DFT results

With LDA, we obtain for a sheet of ordered W0.5Mo0.5S1.25Se0.75 (uniaxially strained in-plane by +3.6%, normal to a shortest lattice vector) a computed bandgap energy of 1.29 eV.